{"compound": "adsorbed O₃ on Ru(101̄5) bearing 1.2 preadsorbed 2,3-dimethylbutadiene (dmbd) molecules per nm²", "system": "1.69 nm² cell, dmbd: 2,3-dimethylbutadiene", "method": "rev-vdW-DF2", "remark": "includes a transfer of charge that depends on the cell, and is probably overstated; an adsorbed state may be short-lived; only a state on top of the layer, and a chemisorbed one may have been missed; it may split as it lands", "longest O-O bond length within the adsorbate [Å]": 1.32}